Crystal	Space group	Functional	Result
CsMnICl₆	C2	r²SCAN+U+rVV10	a-axis hole mass m_h,a 1.1 m0; hole eff. mass (b direction) 14 m0; out-of-plane hole effective mass (⊥ ab) 39 m0
Rb₃MnO₃	P2₁/c	r²SCAN+U	hole mass m_h at 4 degrees from [101] 19 m0; hole eff. mass (b direction) 24 m0
K2CdAu4S4	Ibam	r²SCAN	hole eff. mass (c direction) 1.2 m0; a-axis hole mass m_h,a 1.4 m0; hole eff. mass (b direction) 2.3 m0
Cs₂PbZn₂S₄	C2/m	r²SCAN+rVV10	hole eff. mass (b direction) 0.77 m0; hole mass m_h at 12 degrees from [10−1] 1.5 m0; hole mass m_h at 26 degrees from [101] 2.8 m0
BaAg₆Te₄	Cm	r²SCAN+rVV10	hole eff. mass (b direction) 0.13 m0; hole effective mass at 5 degrees from the crystallographic c direction 0.77 m0; hole mass 5° off the bc-plane normal 1.2 m0
Tl2PdBr3Cl	Amm2	r²SCAN+rVV10	a-axis hole mass m_h,a 0.40 m0; hole eff. mass (c direction) 0.57 m0; hole eff. mass (b direction) 0.77 m0
Rb₂Ag₂CaBr₆	C2/m	r²SCAN+rVV10	hole eff. mass (b direction) 0.72 m0; hole effective mass at 18 degrees from the crystallographic a direction 1.3 m0; effective mass of holes at 18° to the ab-plane normal 8.2 m0
Cs₂CePu₂Se₆	C2/m	r²SCAN+rVV10	hole eff. mass (b direction) 34 m0; a-axis hole mass m_h,a 40 m0
CsKFe4S6	Amm2	r²SCAN	a-axis hole mass m_h,a 3.4 m0; hole eff. mass (b direction) 18 m0; hole eff. mass (c direction) 20 m0
YMnInTe₃	Pnma	r²SCAN+rVV10	hole eff. mass (b direction) 0.44 m0; a-axis hole mass m_h,a 0.88 m0; hole eff. mass (c direction) 1.0 m0
Cs₂PbCe₂Se₆	C2/m	r²SCAN+rVV10	hole eff. mass (b direction) 2.3 m0; hole effective mass at 2 degrees from the crystallographic a direction 2.4 m0; effective mass of holes at 2° to the ab-plane normal 22 m0
LiTl₂PS₄	Fddd	r²SCAN+rVV10	hole eff. mass (b direction) 0.94 m0; a-axis hole mass m_h,a 1.5 m0; hole eff. mass (c direction) 5.0 m0
MgFe₃Cr₈O₁₆	P-4m2	r²SCAN+U	basal-plane hole effective mass 8.7 m0; hole eff. mass (c direction) 32 m0
C12H12CdN12	P-1	r²SCAN+rVV10	hole effective mass at 2° from the b axis 8.8 m0
Li₆Pb₂O₇	P-1	r²SCAN	hole mass m_h at 20 degrees from [10−1] 2.4 m0; hole mass m_h at 14 degrees from [111] 5.4 m0; effective mass of holes at 15° to the ac-plane normal 17 m0
Na₃MgMn₂O₆	P1	r²SCAN+U	effective mass of holes at 21° to the ac-plane normal 8.5 m0; hole mass m_h at 23 degrees from [10−1] 17 m0; hole mass m_h at 15 degrees from [111] 47 m0
RbK₂OF	P2₁/m	r²SCAN	hole eff. mass (b direction) 3.0 m0; [101] hole mass 23 m0
CsYSiO₄	P2₁/m	r²SCAN	hole eff. mass (b direction) 1.8 m0; a-axis hole mass m_h,a 8.8 m0
LiAcNH	P4/nmm	r²SCAN	basal-plane hole effective mass 0.43 m0; hole eff. mass (c direction) 19 m0
CsPbVO4	P21/m	r²SCAN	a-axis hole mass m_h,a 1.2 m0; hole eff. mass (b direction) 3.3 m0
K₂Tl₂CrCl₆	C2/m	r²SCAN+U+rVV10	effective mass of holes at 17° to the ab-plane normal 16 m0
RbLaCdTe₃	Cmcm	r²SCAN+rVV10	a-axis hole mass m_h,a 0.34 m0; hole eff. mass (b direction) 1.5 m0; hole eff. mass (c direction) 4.0 m0
samarium pyrosilicate	P2₁/c	r²SCAN	hole effective mass at 18 degrees from the crystallographic a direction 2.4 m0; effective mass of holes at 18° to the ab-plane normal 5.9 m0; hole eff. mass (b direction) 7.1 m0
Rb₄Y₃InO₈	R-3m	r²SCAN	basal-plane hole effective mass 2.5 m0; hole eff. mass (c direction) 3.9 m0